{"compound": "pristine cobalt (0001) substrate", "system": "Cl atom (bonded to W, and to Co of the surface) of intact adsorbed WCl5, adsorption density 1.19 nm⁻²", "method": "r2SCAN on r2SCAN+rVV10 geometries", "ground-state partial charge on Cl from Bader analysis [e]": -0.53, "q_Bader(Cl) with the core hole (hole charge included) [e]": -0.02, "Bader electron gain ΔN of the adsorbate in response to core ionization (overestimates the transferred charge)": 0.72}
{"compound": "amorphous Ta2O5 with 4.7 OH per nm²", "system": "Cl atom (bonded to Ta of the surface) of reacted SiH2Cl2 (split into ClH2Si (on O) and Cl (on Ta)), coverage 0.79 per nm²", "method": "r2SCAN on r2SCAN+rVV10 geometries", "remark": "one small patch, and a learned potential made the glass; the surface is metastable, as it has a lower form; other products may be lower", "ground-state partial charge on Cl from Bader analysis [e]": -0.66, "q_Bader(Cl) with the core hole (hole charge included) [e]": 0.06, "Bader electron gain ΔN of the adsorbate in response to core ionization (overestimates the transferred charge)": 0.27}
{"compound": "pristine rhodium (111) substrate", "system": "Cl atom (bonded to W) of intact adsorbed WCl5, adsorption density 1.01 nm⁻²", "method": "r2SCAN on r2SCAN+rVV10 geometries", "remark": "includes a rearrangement of the slab; may be in another magnetic state; at best metastable, as a reacted form is lower", "ground-state partial charge on Cl from Bader analysis [e]": -0.52}
{"compound": "WSi2", "space_group": "I4/mmm", "system": "Cl migration by the interstitial mechanism, at the highest saddle for diffusion in three dimensions, Cl next to 4 Si and 1 W, host Si displaced off the lattice sites", "method": "r2SCAN meta-GGA", "QTAIM atomic charge q(Cl) [e]": -1.26, "volume of the Cl atom's Bader basin [Å3]": 14.5}
{"compound": "bare InAs(110) surface", "system": "Cl atom (in Cl3Ti; bonded to Ti; one of 3 alike) of the adsorbed product of the step TiCl4 → TiCl3* + Cl*, adsorption density 0.64 nm⁻²", "method": "r2SCAN on r2SCAN+rVV10 geometries", "remark": "the product may have lower forms", "ground-state partial charge on Cl from Bader analysis [e]": -0.58, "q_Bader(Cl) with the core hole (hole charge included) [e]": 0.03, "Bader electron gain ΔN of the adsorbate in response to core ionization (overestimates the transferred charge)": 0.36, "range (max − min) of Cl 2p3/2 shifts over like atoms in the initial-state approximation [eV]": 0.33}
{"compound": "(10-10) surface of β-Si3N4 with NH2 and NH coverages of 4.5 and 4.5 nm⁻²", "system": "Cl atom (bonded to Zr; accepting an H bond from N; one of 2 alike) of intact adsorbed ZrCl4, adsorption density 0.76 nm⁻²", "method": "r2SCAN on r2SCAN+rVV10 geometries", "ground-state partial charge on Cl from Bader analysis [e]": -0.68, "q_Bader(Cl) with the core hole (hole charge included) [e]": 0.04, "Bader electron gain ΔN of the adsorbate in response to core ionization (overestimates the transferred charge)": 0.14}